First-principles data

Calculations on VSi in I4_1/amd with PBE yield an enthalpy of formation of -0.4 eV/atom.
As measured, LiCoO2 (R-3m) has a density of 5.1 g/cm³. With r2SCAN+U, we obtain for HT-LCO a crystallographic density Dx of 5.10 g/cm³ and a decomposition energy ΔEd (compound minus competing phases) of -58 meV/atom.
With PBE, we obtain for Ta2PdSi in I4/mcm a cell volume per atom of 16 Å3/atom.
With r²SCAN, we obtain for GaTaO3 in R3m a net spin moment of 0.0 μ_B/atom.
Calculations on zinc perrhenate in P-3m1 with HSE06 yield a calculated band gap of 5.6 eV.
With r²SCAN, we obtain for Rb2O2 in P-62m a cell volume per atom of 21 Å3/atom.
Calculations on Na2GeRuO6 in P1 with r²SCAN yield a max. atomic moment of 0.94 Bohr magnetons, a saturation magnetisation μ_0M_s of 0.00 T and an energetic preference for ferromagnetism over the lowest-lying alternative ordering of -13 meV per magnetic atom.
Calculations on BeKAsO4 in P6_3 with r²SCAN yield a calculated direct band gap of 5.03 eV.
With r2SCAN+rVV10, we obtain for Bi3LuO6 in R3 a crystallographic density Dx of 9.75 g/cm³, a decomposition energy ΔEd (compound minus competing phases) of 66 meV/atom and an E_coh per atom of 4.85 eV/atom.
Calculations on Mn3SiC in R-3m with r²SCAN yield a net spin moment of 0.0 μ_B/atom.
Calculations on PdK2As2 in Cmcm with r²SCAN yield an enthalpy of formation of -0.4 eV/atom.
Calculations on BeLi2Cl4 in I-4 with r2SCANh yield a net spin moment of 0.0 μ_B/atom.
With r2SCAN+U, we obtain for lithium hexafluoroferrate in R-3 a cell volume per atom of 10 Å3/atom.
Calculations on SnMgLi2 in F-43m with PBE yield an enthalpy of formation of -0.4 eV/atom.
Calculations on ZnCdI4 in Pm with r2SCAN+rVV10 yield an enthalpy of formation of -0.6 eV/atom.
With r²SCAN, we obtain for FeBiSr2O6 in C2/m a net spin moment of 0.0 μ_B/atom.
With r²SCAN, we obtain for OsGaSrO5 in C2/c a crystallographic density Dx of 6.79 g/cm³, a decomposition energy ΔEd (compound minus competing phases) of -6 meV/atom and an E_coh per atom of 5.40 eV/atom.
Calculations on TaOsK2O6 in Imma with r2SCAN+rVV10 yield a max. atomic moment of 1.27 Bohr magnetons, a saturation magnetisation μ_0M_s of 0.00 T and an energetic preference for ferromagnetism over the lowest-lying alternative ordering of -85 meV per magnetic atom.
Calculations on Ni3Mn4As4 in P-43m with r²SCAN yield a net spin moment of 1.5 μ_B/atom.
Calculations on sodium carbide in I4_1/acd with PBE yield a net spin moment of 0.0 μ_B/atom.
When MnSeO4 (Cmcm) is measured, the density is 4.175 g/cm³ (α, NiSO4 type, X-ray density). With r2SCAN+U, we obtain for MnSeO4 in Cmcm a crystallographic density Dx of 4.14 g/cm³ and a decomposition energy ΔEd (compound minus competing phases) of 60 meV/atom.
With r²SCAN, we obtain for Bi4Y3O8Cl5 in P4mm a calculated direct band gap of 1.73 eV.
With PBE, we obtain for Cr2NaO4 in C2/m a max. atomic moment of 1.96 Bohr magnetons and an energetic preference for ferromagnetism over the lowest-lying alternative ordering of -9 meV per magnetic atom.
With PBEsol, we obtain for TaK3Se6 in P1 an enthalpy of formation of -0.8 eV/atom.